Calculated properties

HSE06@PBE run on SnS₂, atomically thin sheet, both in-plane lattice constants changed by +1.5% finished: conduction band minimum below the vacuum level = 5.11 eV
rSCAN run on ordered GeTe₀.₅Se₀.₅, atomically thin sheet, -1% uniaxial strain along the shortest lattice vector (remark: doubtful) finished: conduction band minimum below the vacuum level = 3.52 eV